## Ca2C [P4/mmm]
r²SCAN results
total magnetic moment per atom: 0.00 μB/atom